First-principles data

Cu1 Sn1 Y1 (P63mc)
functional: r2SCAN+SOC
energy of formation: -0.69 eV per atom

As1 Cs2 F6 Rb1 (Fm-3m)
functional: r2SCAN
lowest optical phonon at the zone centre (negative if imaginary): -74.47 cm⁻¹

NiAs-type PtSn (P63/mmc), +0.8% biaxial strain in the (11-20) plane
functional: PBEsol
lowest optical phonon at the zone centre (negative if imaginary): 75.80 cm⁻¹

F6 Pb1 Zn1 (R-3)
functional: HSE06
lattice constant c: 14.19 Å
density: 5.308 g/cm³
mean distance to the nearest neighbour: 2.035 Å
shortest distance from Pb to its first shell of neighbours: 2.064 Å
longest distance from Pb to its first shell of neighbours: 2.064 Å
experiment: a = 5.21, c = 14.15 Å (LiSbF6 type, 298 K)

PbZn3SSe3 (Pmm2), on the lattice of PbCd3SSe3
functional: r2SCAN
lowest optical phonon at the zone centre (negative if imaginary): -84.11 cm⁻¹
mean electronic relative permittivity: 6.687
long-wavelength refractive index (mean over directions): 2.586

monoclinic zirconium molybdate (C2/c), -2.4% axial strain along [010] at fixed cross-section
functional: r2SCAN
energy relative to the unstrained cell: 2.965 meV/atom
uniaxial stress, positive in tension: -3.112 GPa

monoclinic barium carbonate (P21/m)
functional: vdW-DF3-opt2
calculated band gap: 4.37 eV

Mo4 Pd1 Si5 (P4/mmm)
functional: PET-MAD-S 1.6 (machine-learned potential)
elastic constant C44: 84.29 GPa
Poisson's ratio (Hill average): 0.348
longitudinal speed of sound in a polycrystal: 6.067 km/s
transverse speed of sound in a polycrystal: 2.930 km/s
elastic Debye temperature: 409.2 K